Computed values

KNi(CO<sub>3</sub>)<sub>2</sub> (R-3) was studied in r²SCAN+U, where its average Bader volume per K atom equals 19.7 Å³, its average Bader volume per Ni atom equals 8.4 Å³, its average Bader volume per C atom equals 3.1 Å³ and its average Bader volume per O atom equals 14.4 Å³.
Cs<sub>3</sub>HTe (Pm-3m) was studied in r²SCAN+rVV10, where its average Bader volume per Cs atom equals 38.9 Å³, its average Bader volume per H atom equals 13.7 Å³ and its average Bader volume per Te atom equals 66.2 Å³.
Within r²SCAN+rVV10, La<sub>2</sub>Au<sub>2</sub>Sb (P4/mbm) is found to have an average Bader volume per La atom of 22.3 Å³, an average Bader volume per Au atom of 27.1 Å³ and an average Bader volume per Sb atom of 33.5 Å³.
Ni<sub>2</sub>As (P4/nmm) was studied in DFT-r2SCAN, where its average Bader volume per Ni atom equals 10.8 Å³ and its average Bader volume per As atom equals 15.6 Å³.
Within DFT-r2SCAN, Sr<sub>3</sub>Rh<sub>7</sub>Cu<sub>2</sub> (R-3m) is found to have an average Bader volume per Sr atom of 16.7 Å³, an average Bader volume per Rh atom of 19.6 Å³ and an average Bader volume per Cu atom of 13.3 Å³.
Within DFT-r2SCAN, Ba<sub>2</sub>Ta<sub>2</sub>TeO<sub>10</sub> (Pbca) is found to have an average Bader volume per Ba atom of 24.9 Å³, an average Bader volume per Ta atom of 9.3 Å³, an average Bader volume per Te atom of 8.4 Å³ and an average Bader volume per O atom of 14.9 Å³.
Within DFT-r2SCAN, Sc<sub>3</sub>Pd<sub>12</sub>Cu (P4/mmm) is found to have an average Bader volume per Sc atom of 9.8 Å³, an average Bader volume per Pd atom of 17.0 Å³ and an average Bader volume per Cu atom of 11.6 Å³.
Within r²SCAN+rVV10, C<sub>14</sub>H<sub>16</sub>CdCl<sub>4</sub>N<sub>2</sub> (P2<sub>1</sub>/c) is found to have an average Bader volume per N atom of 13.2 Å³, an average Bader volume per H atom of 5.1 Å³, an average Bader volume per Cd atom of 15.5 Å³, an average Bader volume per C atom of 11.3 Å³ and an average Bader volume per Cl atom of 30.8 Å³.
Within DFT-r2SCAN, V<sub>2</sub>Ir<sub>3</sub>Pt<sub>3</sub> (Pm) is found to have an average Bader volume per V atom of 8.7 Å³, an average Bader volume per Ir atom of 15.9 Å³ and an average Bader volume per Pt atom of 16.1 Å³.
Pd<sub>5</sub>AuAl (P4/mmm) was studied in DFT-r2SCAN, where its average Bader volume per Pd atom equals 17.5 Å³, its average Bader volume per Au atom equals 17.8 Å³ and its average Bader volume per Al atom equals 5.3 Å³.
Within r²SCAN+rVV10, C<sub>3</sub>H<sub>8</sub>N<sub>10</sub>O<sub>4</sub> (P-1) is found to have an average Bader volume per C atom of 6.3 Å³, an average Bader volume per H atom of 3.1 Å³, an average Bader volume per O atom of 14.7 Å³ and an average Bader volume per N atom of 12.3 Å³.
NiMnSbO<sub>6</sub> (P-31c) was studied in r²SCAN+U, where its average Bader volume per Ni atom equals 8.9 Å³, its average Bader volume per Mn atom equals 6.5 Å³, its average Bader volume per Sb atom equals 8.9 Å³ and its average Bader volume per O atom equals 11.6 Å³.